Calculated properties

With r2SCAN+rVV10, we obtain for Ni_ad on the Se-terminated surface of free-standing monolayer WSSe (Janus 2H) (remark: such values missed their lab check) a transition level ε(+1/0) measured from the VBM of -0.13 eV, a transition level ε(+1/0) measured down from the CBM of 1.98 eV, a Fermi-level position of the +1/0 charge-state transition, with the vacuum level as zero of -5.80 eV, a transition level ε(0/-1) measured from the VBM of 2.22 eV, a transition level ε(0/-1) measured down from the CBM of -0.37 eV and a Fermi-level position of the 0/-1 charge-state transition, with the vacuum level as zero of -3.45 eV.

Calculations on the reaction Ru(CH2CHCHCH2)(PhEt)* + O* → Ru(CH2CHCHCH2)* + cyclo[C(CH2CH3)CH(O)CHCHCHCH]* on Ru(10-15) precovered with 5.9 O per nm² (1.69 nm² cell, PhEt: ethylbenzene) with rev-vdW-DF2 (remark: this method missed its lab check on clean surfaces' barriers; the layer rearranges into a higher form than its reference, and a lower one may exist; the search may have missed a lower arrangement of the layer; only an estimate, as no saddle converged) yield an activation barrier from reactants adsorbed at infinite separation of 1.45 eV.

With transition-state theory on r2SCAN+rVV10 with rev-vdW-DF2's prefactor, we obtain for an adsorbed Pb monomer on clean W2N(001) in the tetragonal β-Mo2N-type phase (remark: this method missed its lab check on barriers; the slab's magnetism may be an artefact; the surface is metastable, as it has a lower form) a single-path hopping rate in the most favourable direction at 25 °C of 3.1e-06 s⁻¹, a single-path hopping rate in the most favourable direction at 100 °C of 0.012 s⁻¹, a single-path hopping rate in the most favourable direction at 250 °C of 150 s⁻¹ and a single-path hopping rate in the most favourable direction at 400 °C of 29000 s⁻¹.

Calculations on a selenium substitutional on oxygen in monoclinic ZrO2 (O site, CN = 4 (Zr), d_avg = 2.21 Å, M = 1 μB (q = +5), 0 μB (q = +4)) with DD-r2SCAN (remark: it has rearranged away from the named sites; one charge is never the lowest (negative U); an unsure charge correction; such values missed their lab check) yield a reorganization energy in charge state +5, from the optimized geometry of charge state +4 of 0.84 eV, a Huang–Rhys factor in charge state +5, starting from the geometry of charge state +4 of 21, an effective phonon energy ħΩ in charge state +5, along the +5/+4 configuration coordinate of 32 meV, a reorganization energy in charge state +4, from the optimized geometry of charge state +5 of 0.96 eV, a Huang–Rhys factor in charge state +4, starting from the geometry of charge state +5 of 23 and an effective phonon energy ħΩ in charge state +4, along the +5/+4 configuration coordinate of 34 meV.